compound & symmetry & theory & nearest-neighbour Au–In distance [Å] & nearest-neighbour Ca–Au distance [Å] \\
\hline
In2Au8Ca & C2/m, No. 12 & r2SCAN & 2.86 & 2.97 \\